Simulation summary

Task: estimate the LDA (VWN) result for MgMnF₄ (space group Cmmm, orthorhombic) (under uniaxial strain of +2% in the [010] direction).
Answer: total magnetic moment per atom 0.83 μB/atom

Task: estimate the GGA-PBEsol result for Sr₂ZrSnO₆ (space group Pmm2, orthorhombic).
Answer: computed Eg^dir 2.963 eV